According to PET-MAD-S 1.6 (machine-learned potential), tetragonal CuAu3In8 in P422 has a ΔHf of -0.1 eV per atom.